DFT results

Bi2CuO4 (space group I4/mmm, No. 139), (100) surface, 3.9 Å thick film by hybrid DFT (HSE06) (remark: doubtful: it includes the strain energy of another functional's geometry) -> surface energy 0.57 J/m2
Ba6Au2Al (space group Fmmm), (100) surface, 11.4 Å film by DFT (PBEsol) -> surface energy 0.42 J/m2
CuGe2P3 (space group Cc, No. 9), (010) surface, 11.3 Å thick film by r2SCAN+D3(BJ)-ATM -> surface energy 1.04 J/m2
PbSn2Se2Te (space group P3m1, No. 156), (11-20) surface, 8.6 Å thick film by hybrid DFT (HSE06) -> surface energy 0.17 J/m2
ZnPbF6 (space group R-3, No. 148), (10-10) surface, 4.6 Å thick film by DFT (PBEsol) -> surface energy 0.46 J/m2
Ga3NP2 (space group Imm2, No. 44), (010) surface, 21.9 Å thick film by hybrid DFT (HSE06) -> surface energy 0.84 J/m2
CdSnO3 (space group R3c, No. 161), (11-20) surface, 5.5 Å thick film by PBEsol+D3 (remark: doubtful: it includes the strain energy of another functional's geometry) -> surface energy 1.43 J/m2
Pb5SnS4Se2 (space group P-3m1, No. 164), (10-10) surface, 3.6 Å thick film by DFT (r2SCAN) -> surface energy 0.48 J/m2